Relaxed structures from a DFT study of these cases, among others:
- the reaction NH2(surface) + HCl(g) → Cl(surface) + NH3(g) on GaN(0001), with NH2 on three in four of the top Ga atoms and NH3 on the rest, after replacing 1.0 NH2 per nm² by Cl
- the reaction NH2(surface) + 1/2 Cl2(g) → Cl(surface) + 1/2 N2(g) + H2(g) on GaN(0001), with NH2 on three in four of the top Ga atoms and NH3 on the rest, after replacing 1.0 NH2 per nm² by Cl
- the reaction NH2(surface) + HCl(g) → Cl(surface) + NH3(g) on GaN(0001), with NH2 on three in four of the top Ga atoms and NH3 on the rest, after replacing 2.9 NH2 per nm² by Cl
- the reaction NH2(surface) + 1/2 Cl2(g) → Cl(surface) + 1/2 N2(g) + H2(g) on GaN(0001), with NH2 on three in four of the top Ga atoms and NH3 on the rest, after replacing 2.9 NH2 per nm² by Cl
- the removal of one surface atom as GaCl3(g) on GaN(0001), with NH2 on three in four of the top Ga atoms and NH3 on the rest, after replacing 2.9 NH2 per nm² by Cl
- the reaction NH2(surface) + HCl(g) → Cl(surface) + NH3(g) on GaN(0001), with NH2 on three in four of the top Ga atoms and NH3 on the rest, after replacing 5.7 NH2 per nm² by Cl
- the reaction NH2(surface) + 1/2 Cl2(g) → Cl(surface) + 1/2 N2(g) + H2(g) on GaN(0001), with NH2 on three in four of the top Ga atoms and NH3 on the rest, after replacing 5.7 NH2 per nm² by Cl
- the removal of one surface atom as GaCl3(g) on GaN(0001), with NH2 on three in four of the top Ga atoms and NH3 on the rest, after replacing 5.7 NH2 per nm² by Cl

They can include metastable forms and reference structures, such as a clean host or a free molecule. Learned potentials proposed many of the starting structures, and made any amorphous part.

The surface at one coverage (ClGa48H34N59), relaxed in r2SCAN+rVV10 with the first 57 atoms held:
142
Lattice="11.0056 0 0 -5.5028 9.5311 0 0 0 31" pbc="T T F"
H 1.828 0.011 2
H -0.904 1.588 2
H 1.828 3.165 2
H 7.331 3.188 2
H 4.598 4.766 2
H 7.33 6.342 2
H 1.828 6.365 2
H -0.904 7.942 2
H 1.828 9.52 2
N 7.339 0.003 3.02
N 4.586 1.588 2.954
N 10.085 1.588 3.02
N 1.836 3.18 3.02
N 7.339 3.174 3.02
N -0.917 4.766 2.954
N 4.582 4.766 3.02
N -3.667 6.357 3.02
N 1.836 6.351 3.02
N -0.921 7.943 3.02
N 4.586 7.943 2.954
N -3.667 9.528 3.02
Ga 3.708 0.068 3.603
Ga 0.917 1.588 3.64
Ga 6.342 1.589 3.604
Ga 3.708 3.109 3.603
Ga -1.795 3.245 3.604
Ga 0.839 4.766 3.603
Ga 6.42 4.766 3.64
Ga -1.795 6.286 3.603
Ga 3.708 6.422 3.603
Ga 0.917 7.943 3.64
Ga 6.342 7.943 3.603
Ga 3.708 9.463 3.604
N 3.668 0 5.56
N 9.171 0 5.56
N 0.917 1.589 5.56
N 6.42 1.589 5.56
N -1.834 3.177 5.56
N 3.668 3.177 5.56
N 0.917 4.766 5.56
N 6.42 4.766 5.56
N -1.834 6.354 5.56
N 3.668 6.354 5.56
N -4.586 7.943 5.56
N 0.917 7.943 5.56
Ga 1.834 0 6.198
Ga 7.337 0 6.198
Ga -0.917 1.589 6.198
Ga 4.586 1.589 6.198
Ga 1.834 3.177 6.198
Ga 7.337 3.177 6.198
Ga -0.917 4.766 6.198
Ga 4.586 4.766 6.198
Ga -3.669 6.354 6.198
Ga 1.834 6.354 6.198
Ga -0.917 7.943 6.198
Ga 4.586 7.943 6.198
N -0.914 1.588 8.138
N 4.588 1.589 8.146
N 1.831 3.173 8.137
N 7.338 3.182 8.137
N -0.92 4.767 8.144
N 4.59 4.762 8.137
N 1.833 6.359 8.134
N 7.333 6.351 8.141
N -0.914 7.942 8.141
N 4.586 7.941 8.143
N 1.832 9.528 8.136
N 1.833 0.004 8.15
Ga 9.167 0.003 8.783
Ga 0.911 1.596 8.798
Ga 6.43 1.592 8.784
Ga 3.664 3.181 8.785
Ga 9.17 3.173 8.786
Ga 0.921 4.769 8.778
Ga 6.42 4.762 8.804
Ga 3.666 6.346 8.78
Ga -1.84 6.358 8.789
Ga 0.919 7.943 8.801
Ga 6.42 7.937 8.781
Ga -1.827 9.527 8.781
N 9.165 0.004 10.718
N 6.434 1.596 10.723
N -1.829 3.17 10.727
N 3.659 3.179 10.726
N 0.926 4.766 10.712
N 6.42 4.763 10.738
N 3.667 6.343 10.715
N -1.847 6.359 10.733
N -4.586 7.944 10.742
N 0.916 7.943 10.734
N -1.827 9.527 10.744
N 0.911 1.593 10.751
Ga 1.836 0.006 11.294
Ga 4.598 1.601 11.3
Ga -0.91 4.767 11.291
Ga 4.566 7.941 11.298
Ga 10.076 1.586 11.415
Ga 1.831 3.186 11.41
Ga 7.346 3.189 11.404
Ga 4.587 4.761 11.399
Ga 7.326 6.344 11.417
Ga 1.836 6.357 11.394
Ga -0.904 7.923 11.414
Ga 1.826 9.527 11.4
N 7.234 0.072 13.308
N 9.964 1.464 13.312
N 4.72 1.657 13.289
N 1.752 3.308 13.314
N 7.487 3.299 13.311
N 4.623 4.64 13.308
N -0.87 4.794 13.277
N 7.124 6.34 13.306
N 1.927 6.414 13.302
N -0.821 7.784 13.313
N 4.476 7.894 13.285
H 3.603 7.385 13.534
Cl 1.849 0.004 13.6
H 8.106 0.509 13.616
H 5.597 1.168 13.554
H 4.741 2.659 13.561
H -1.726 4.328 13.61
H -0.017 4.3 13.585
H 5.406 5.23 13.601
H -0.841 5.784 13.575
H 1.054 6.822 13.634
H 5.298 7.393 13.639
H 4.448 8.852 13.649
H 3.923 1.199 13.728
H 9.538 2.276 13.741
H 1.516 2.406 13.711
H 7.523 2.369 13.719
H 2.672 3.514 13.694
H 6.632 3.698 13.69
H 3.815 5.103 13.713
H 1.88 5.457 13.652
H 7.555 5.532 13.743
H -1.723 7.984 13.73
H -0.2 8.495 13.69
H 1.787 8.665 13.694
H -0.142 1.335 13.758
H -3.512 7.164 13.762

The surface at one coverage (Cl3Ga48H30N57), relaxed in r2SCAN+rVV10 with the first 57 atoms held:
138
Lattice="11.0056 0 0 -5.5028 9.5311 0 0 0 31" pbc="T T F"
H 1.828 0.011 2
H -0.904 1.588 2
H 1.828 3.165 2
H 7.331 3.188 2
H 4.598 4.766 2
H 7.33 6.342 2
H 1.828 6.365 2
H -0.904 7.942 2
H 1.828 9.52 2
N 7.339 0.003 3.02
N 4.586 1.588 2.954
N 10.085 1.588 3.02
N 1.836 3.18 3.02
N 7.339 3.174 3.02
N -0.917 4.766 2.954
N 4.582 4.766 3.02
N -3.667 6.357 3.02
N 1.836 6.351 3.02
N -0.921 7.943 3.02
N 4.586 7.943 2.954
N -3.667 9.528 3.02
Ga 3.708 0.068 3.603
Ga 0.917 1.588 3.64
Ga 6.342 1.589 3.604
Ga 3.708 3.109 3.603
Ga -1.795 3.245 3.604
Ga 0.839 4.766 3.603
Ga 6.42 4.766 3.64
Ga -1.795 6.286 3.603
Ga 3.708 6.422 3.603
Ga 0.917 7.943 3.64
Ga 6.342 7.943 3.603
Ga 3.708 9.463 3.604
N 3.668 0 5.56
N 9.171 0 5.56
N 0.917 1.589 5.56
N 6.42 1.589 5.56
N -1.834 3.177 5.56
N 3.668 3.177 5.56
N 0.917 4.766 5.56
N 6.42 4.766 5.56
N -1.834 6.354 5.56
N 3.668 6.354 5.56
N -4.586 7.943 5.56
N 0.917 7.943 5.56
Ga 1.834 0 6.198
Ga 7.337 0 6.198
Ga -0.917 1.589 6.198
Ga 4.586 1.589 6.198
Ga 1.834 3.177 6.198
Ga 7.337 3.177 6.198
Ga -0.917 4.766 6.198
Ga 4.586 4.766 6.198
Ga -3.669 6.354 6.198
Ga 1.834 6.354 6.198
Ga -0.917 7.943 6.198
Ga 4.586 7.943 6.198
N 1.834 0.004 8.14
N -0.913 1.588 8.147
N 4.585 1.586 8.14
N 1.832 3.174 8.134
N 7.336 3.181 8.145
N -0.918 4.766 8.143
N 4.589 4.763 8.134
N 1.834 6.358 8.133
N 7.333 6.355 8.146
N -0.913 7.939 8.136
N 4.585 7.944 8.146
N 1.832 9.528 8.137
Ga 9.162 -0.001 8.784
Ga 0.927 1.591 8.801
Ga 6.418 1.583 8.783
Ga -1.832 3.179 8.778
Ga 3.664 3.178 8.787
Ga 0.925 4.768 8.783
Ga 6.411 4.767 8.791
Ga 3.666 6.346 8.783
Ga -1.831 6.359 8.784
Ga 0.918 7.941 8.803
Ga -4.585 7.953 8.787
Ga -1.832 9.524 8.79
N 9.16 0.002 10.738
N 0.922 1.592 10.744
N 6.42 1.589 10.727
N -1.833 3.176 10.743
N 3.663 3.181 10.717
N 0.923 4.769 10.712
N 6.414 4.766 10.743
N 3.671 6.344 10.716
N -1.839 6.351 10.733
N 0.919 7.942 10.728
N -4.584 7.954 10.743
N -1.83 9.519 10.722
Ga -0.91 1.579 11.323
Ga 4.574 1.59 11.318
Ga 7.329 3.173 11.334
Ga -0.899 4.772 11.328
Ga -3.671 6.357 11.322
Ga 4.577 7.933 11.309
Ga 1.854 0.016 11.429
Ga 1.836 3.185 11.42
Ga 4.572 4.761 11.424
Ga 1.835 6.36 11.394
Ga -0.905 7.939 11.419
Ga 1.809 9.523 11.428
N 7.116 0.007 13.308
N 2.012 0.143 13.312
N 4.521 1.579 13.288
N 1.773 3.361 13.307
N 4.502 4.632 13.312
N -0.778 4.806 13.3
N 1.968 6.447 13.297
N -0.775 7.762 13.298
N 4.448 7.88 13.293
H 3.553 7.371 13.508
H 3.637 1.091 13.553
H 5.349 1.075 13.631
Cl -0.883 1.563 13.583
H 4.526 2.55 13.625
Cl 7.303 3.166 13.561
H 2.707 3.608 13.632
H 0.107 4.32 13.555
H -0.737 5.804 13.574
Cl -3.665 6.42 13.584
H 1.1 6.864 13.632
H 1.161 0.526 13.711
H 7.637 0.766 13.733
H -1.572 4.353 13.749
H 5.424 4.708 13.726
H 3.929 5.351 13.737
H 1.943 5.498 13.668
H 5.244 7.382 13.693
H -0.178 8.502 13.662
H 1.935 8.679 13.739
H -3.398 8.753 13.725
H 4.418 8.825 13.68
H 1.537 2.49 13.766
H -1.661 7.816 13.781

The surface at one coverage (Cl6Ga48H24N54), relaxed in r2SCAN+rVV10 with the first 57 atoms held:
132
Lattice="11.0056 0 0 -5.5028 9.5311 0 0 0 31" pbc="T T F"
H 1.828 0.011 2
H -0.904 1.588 2
H 1.828 3.165 2
H 7.331 3.188 2
H 4.598 4.766 2
H 7.33 6.342 2
H 1.828 6.365 2
H -0.904 7.942 2
H 1.828 9.52 2
N 7.339 0.003 3.02
N 4.586 1.588 2.954
N 10.085 1.588 3.02
N 1.836 3.18 3.02
N 7.339 3.174 3.02
N -0.917 4.766 2.954
N 4.582 4.766 3.02
N -3.667 6.357 3.02
N 1.836 6.351 3.02
N -0.921 7.943 3.02
N 4.586 7.943 2.954
N -3.667 9.528 3.02
Ga 3.708 0.068 3.603
Ga 0.917 1.588 3.64
Ga 6.342 1.589 3.604
Ga 3.708 3.109 3.603
Ga -1.795 3.245 3.604
Ga 0.839 4.766 3.603
Ga 6.42 4.766 3.64
Ga -1.795 6.286 3.603
Ga 3.708 6.422 3.603
Ga 0.917 7.943 3.64
Ga 6.342 7.943 3.603
Ga 3.708 9.463 3.604
N 3.668 0 5.56
N 9.171 0 5.56
N 0.917 1.589 5.56
N 6.42 1.589 5.56
N -1.834 3.177 5.56
N 3.668 3.177 5.56
N 0.917 4.766 5.56
N 6.42 4.766 5.56
N -1.834 6.354 5.56
N 3.668 6.354 5.56
N -4.586 7.943 5.56
N 0.917 7.943 5.56
Ga 1.834 0 6.198
Ga 7.337 0 6.198
Ga -0.917 1.589 6.198
Ga 4.586 1.589 6.198
Ga 1.834 3.177 6.198
Ga 7.337 3.177 6.198
Ga -0.917 4.766 6.198
Ga 4.586 4.766 6.198
Ga -3.669 6.354 6.198
Ga 1.834 6.354 6.198
Ga -0.917 7.943 6.198
Ga 4.586 7.943 6.198
N 1.834 0.002 8.14
N -0.915 1.589 8.137
N 4.587 1.592 8.142
N 1.831 3.172 8.143
N 7.336 3.179 8.14
N -0.916 4.769 8.142
N 4.588 4.766 8.137
N 7.334 6.349 8.143
N 1.834 6.356 8.14
N -0.915 7.943 8.137
N 4.587 7.946 8.142
N 1.832 9.526 8.143
Ga 3.672 0 8.786
Ga 9.172 0.005 8.788
Ga 0.911 1.584 8.797
Ga 6.422 1.588 8.78
Ga -1.831 3.177 8.786
Ga 3.669 3.182 8.788
Ga 0.919 4.765 8.78
Ga 6.414 4.761 8.797
Ga -1.834 6.359 8.788
Ga 3.672 6.354 8.786
Ga -4.584 7.942 8.78
Ga 0.911 7.939 8.797
N 3.673 0.001 10.72
N 9.168 0.005 10.73
N 0.909 1.579 10.741
N 6.425 1.587 10.733
N -1.83 3.178 10.72
N 3.665 3.182 10.73
N 0.923 4.764 10.733
N 6.411 4.756 10.741
N -1.837 6.359 10.73
N 3.673 6.355 10.72
N -4.58 7.941 10.733
N 0.908 7.933 10.741
Ga 4.582 1.59 11.335
Ga 1.832 3.165 11.35
Ga -0.921 4.767 11.335
Ga 7.335 6.342 11.349
Ga 4.582 7.944 11.335
Ga 1.832 9.519 11.35
Ga 1.842 0.001 11.355
Ga 10.079 1.587 11.446
Ga 7.345 3.178 11.355
Ga 4.577 4.764 11.446
Ga 1.842 6.355 11.355
Ga -0.926 7.941 11.446
N 9.863 1.673 13.305
N 7.462 3.077 13.311
N 4.36 4.85 13.305
N 1.96 6.253 13.31
N -1.143 8.027 13.305
N -3.543 9.431 13.31
H 8.362 2.536 13.506
H 2.86 5.714 13.506
H -2.642 8.891 13.506
Cl 4.599 1.615 13.553
Cl 1.785 3.104 13.563
Cl -0.904 4.792 13.553
Cl 7.288 6.281 13.563
Cl 4.599 7.969 13.553
Cl 1.785 9.458 13.563
H 2.015 0.83 13.722
H 9.82 0.758 13.736
H 6.665 2.577 13.704
H 4.317 3.935 13.736
H 7.519 4.007 13.722
H 1.163 5.754 13.703
H -1.186 7.112 13.736
H 2.015 7.184 13.722
H -4.34 8.93 13.703
H -0.411 2.209 13.755
H 5.092 5.386 13.755
H -0.411 8.563 13.755

The surface at one coverage (Cl9Ga48H18N51), relaxed in r2SCAN+rVV10 with the first 57 atoms held:
126
Lattice="11.0056 0 0 -5.5028 9.5311 0 0 0 31" pbc="T T F"
H 1.828 0.011 2
H -0.904 1.588 2
H 1.828 3.165 2
H 7.331 3.188 2
H 4.598 4.766 2
H 7.33 6.342 2
H 1.828 6.365 2
H -0.904 7.942 2
H 1.828 9.52 2
N 7.339 0.003 3.02
N 4.586 1.588 2.954
N 10.085 1.588 3.02
N 1.836 3.18 3.02
N 7.339 3.174 3.02
N -0.917 4.766 2.954
N 4.582 4.766 3.02
N -3.667 6.357 3.02
N 1.836 6.351 3.02
N -0.921 7.943 3.02
N 4.586 7.943 2.954
N -3.667 9.528 3.02
Ga 3.708 0.068 3.603
Ga 0.917 1.588 3.64
Ga 6.342 1.589 3.604
Ga 3.708 3.109 3.603
Ga -1.795 3.245 3.604
Ga 0.839 4.766 3.603
Ga 6.42 4.766 3.64
Ga -1.795 6.286 3.603
Ga 3.708 6.422 3.603
Ga 0.917 7.943 3.64
Ga 6.342 7.943 3.603
Ga 3.708 9.463 3.604
N 3.668 0 5.56
N 9.171 0 5.56
N 0.917 1.589 5.56
N 6.42 1.589 5.56
N -1.834 3.177 5.56
N 3.668 3.177 5.56
N 0.917 4.766 5.56
N 6.42 4.766 5.56
N -1.834 6.354 5.56
N 3.668 6.354 5.56
N -4.586 7.943 5.56
N 0.917 7.943 5.56
Ga 1.834 0 6.198
Ga 7.337 0 6.198
Ga -0.917 1.589 6.198
Ga 4.586 1.589 6.198
Ga 1.834 3.177 6.198
Ga 7.337 3.177 6.198
Ga -0.917 4.766 6.198
Ga 4.586 4.766 6.198
Ga -3.669 6.354 6.198
Ga 1.834 6.354 6.198
Ga -0.917 7.943 6.198
Ga 4.586 7.943 6.198
N 1.834 0.002 8.136
N -0.915 1.588 8.14
N 4.585 1.59 8.142
N 1.833 3.175 8.14
N 7.337 3.178 8.143
N -0.918 4.767 8.142
N 4.588 4.765 8.14
N 1.834 6.356 8.142
N 7.335 6.352 8.14
N -0.914 7.942 8.14
N 4.585 7.944 8.142
N 1.833 9.529 8.14
Ga 3.667 0 8.789
Ga 9.171 0.001 8.786
Ga 0.919 1.585 8.793
Ga 6.418 1.587 8.785
Ga -1.831 3.177 8.785
Ga 3.667 3.177 8.787
Ga 0.916 4.765 8.785
Ga 6.42 4.766 8.791
Ga -1.836 6.355 8.788
Ga 3.672 6.354 8.785
Ga -4.584 7.945 8.788
Ga 0.917 7.943 8.791
N 3.669 0 10.724
N 9.168 0.003 10.734
N 0.919 1.585 10.728
N 6.42 1.585 10.732
N -1.829 3.179 10.733
N 3.666 3.18 10.733
N 0.913 4.767 10.732
N 6.417 4.763 10.735
N -1.837 6.354 10.734
N 3.674 6.351 10.732
N -4.585 7.945 10.724
N 0.921 7.944 10.734
Ga 7.337 0 11.365
Ga -0.906 1.585 11.37
Ga 4.576 1.583 11.373
Ga 1.829 3.168 11.374
Ga 7.339 3.175 11.358
Ga -0.92 4.771 11.363
Ga 4.585 4.762 11.365
Ga -3.674 6.365 11.376
Ga 1.837 6.353 11.354
Ga -0.924 7.949 11.381
Ga 4.595 7.948 11.371
Ga -3.665 9.529 11.418
N 7.323 0.005 13.335
N -0.929 4.776 13.334
N 4.587 4.764 13.336
Cl -0.849 7.905 13.547
Cl -3.654 9.523 13.548
Cl 4.616 1.648 13.552
Cl 10.066 1.601 13.563
Cl 1.799 3.226 13.553
Cl 7.37 3.16 13.552
Cl 1.867 6.332 13.561
Cl 7.299 6.302 13.556
Cl 4.522 7.947 13.55
H 6.485 0.488 13.674
H 8.153 0.486 13.689
H -0.939 3.816 13.687
H 3.754 4.282 13.684
H 5.419 4.285 13.685
H -1.762 5.267 13.673
H -0.097 5.253 13.688
H 4.587 5.728 13.682
H 1.815 8.577 13.689
